Computed values

Within DFT-PBEsol, the (100) surface of WMnCo2P2 (Pmn21) (3.5 Å film) is found to have a magnetic moment of 0.6 μB per atom.

Within DFT (LDA), a nanosheet of CrMnP2S6 (C2) (1 layer) is found to have a magnetic moment of 0.7 μB per atom.

Within BLYP, Fe5Co (Cmmm) is found to have a magnetic moment of 2.3 μB per atom.

Within DFT-PBEsol, the (10-10) surface plane of IrCo3Ni2 (P-3m1) (8.8 Å film) is found to have a magnetic moment of 1.1 μB per atom.

CoPtNi (P3m1) was studied in DFT-r2SCAN, where its magnetic moment equals 1.0 μB per atom.

IrNi2Au (Pmmm) was studied in DFT-PBE (remark: doubtful), where its magnetic moment equals 0.3 μB per atom.

Within DFT-r2SCAN, HfMn3Fe3Si4Ge2 (P1) (remark: not the ground state) is found to have a magnetic moment of 0.9 μB per atom.

Within DFT-PBE, Ni2MnIn (Fm-3m) is found to have a magnetic moment of 1.0 μB per atom. In the lab, it shows a saturation moment per atom of 1.1 μB.

The (010) surface plane of Fe3Co (Immm) (7.9 Å film) was studied in DFT-PBEsol, where its magnetic moment equals 2.4 μB per atom.

Within DFT-PBEsol, the (11-20) surface plane of Cr2Te3 (R-3) (13.5 Å film) is found to have a magnetic moment of 1.2 μB per atom.

Within r2SCAN+rVV10, a nanosheet of CuNi3I8 (C2/m) (2 layers) is found to have a magnetic moment of 0.5 μB per atom.

Within DFT-PBEsol, Co3Cu (I4/mmm) is found to have a magnetic moment of 1.2 μB per atom.

Within DFT-PBEsol, the (110) surface of VMn2Si (Fm-3m) (5.9 Å film) (remark: doubtful) is found to have a magnetic moment of 0.5 μB per atom.

Within DFT-PBE, PtCoNi6 (P4/mmm) is found to have a magnetic moment of 0.8 μB per atom.

Within DFT-PBE, the (11-20) surface of FePtNi2 (P-6m2) (5.3 Å film) is found to have a magnetic moment of 1.1 μB per atom.

CdCl2-type NiCl2 (R-3m) was studied in PBE+D3(BJ), where its magnetic moment equals 0.7 μB per atom.

Within DFT-r2SCAN, the (110) surface plane of FeCoNi2 (Pmm2) (6.1 Å film) is found to have a magnetic moment of 1.6 μB per atom.

The (0001) surface plane of dhcp Co (P63/mmc) (9.9 Å film) was studied in DFT-r2SCAN, where its magnetic moment equals 1.8 μB per atom.

Within PBE+D3(BJ), VPBr (P63mc) is found to have a magnetic moment of 0.1 μB per atom.

The (0001) surface plane of hexagonal close-packed Ni (8.2 Å film) was studied in DFT-PBEsol, where its magnetic moment equals 0.6 μB per atom.

Within DFT-r2SCAN, Fe7NiB4 (Amm2) is found to have a magnetic moment of 1.4 μB per atom.

Within DFT (LDA), RhCo (R-3m) is found to have a magnetic moment of 0.8 μB per atom.

Within DFT-PBE, a (001) thin film of Fe4Ni (about 7 Å thick, with Ru for the outermost Fe) is found to have a magnetic moment of 1.4 μB per atom.

The (110) surface plane of CoNiAl2 (P4/mmm) (8.2 Å film) was studied in DFT-PBE, where its magnetic moment equals 0.1 μB per atom.